DFT results

According to r2SCAN, dilute-limit Cu incorporation in Nb<sub>4</sub>CN<sub>3</sub> (P-6m2) has a Cu solution enthalpy of 2.43 eV, an enthalpy of solution of Cu at saturation of 2.43 eV, a change in supercell volume due to one Cu atom of -1.5 Å3 and a change in heat of solution ΔH<sub>sol</sub> on going from the elemental reference to saturation of 0.00 eV. At the PBEsol level, dilute-limit Cu incorporation in TaZrC<sub>2</sub> (R-3m) shows a Cu solution enthalpy of 2.00 eV, an enthalpy of solution of Cu at saturation of 2.00 eV, a change in supercell volume due to one Cu atom of 8.6 Å3 and a change in heat of solution ΔH<sub>sol</sub> on going from the elemental reference to saturation of 0.00 eV. According to r2SCAN, dilute-limit Cu incorporation in W<sub>4</sub>Ti (I4/mmm) has a Cu solution enthalpy of 0.88 eV, an enthalpy of solution of Cu at saturation of 1.23 eV, a change in supercell volume due to one Cu atom of -2.2 Å3 and a change in heat of solution ΔH<sub>sol</sub> on going from the elemental reference to saturation of 0.35 eV. According to r2SCAN, a dilute Cu solute in ScHfMo3C5 (P63mc) has a Cu solution enthalpy of 1.72 eV, an enthalpy of solution of Cu at saturation of 1.72 eV, a change in supercell volume due to one Cu atom of 9.4 Å3 and a change in heat of solution ΔH<sub>sol</sub> on going from the elemental reference to saturation of 0.00 eV.